Calculated properties

| formula | space group | case | method | outward displacement of the outermost Zn atoms relative to the slab centre [Å] |
|---|---|---|---|---|
| Zr2TiZn3 | P4/mmm | (101) surface, ending in Zn over Zr | DFT-r2SCAN | 0.06 |